We ran rev-vdW-DF2 on SiBr₂* → SiBr* + Br* on the Si-terminated tetragonal MoSi₂(112) surface and found that its d(Br–Si) at the transition state for the bond being cleaved is 2.45 Å, its ν_imag of the transition state (magnitude, slab frozen) is 29 cm-1, its total net Bader charge of the adsorbed species in the TS geometry is -0.33 e and its ZPE correction to Ea,fwd is -0.01 eV.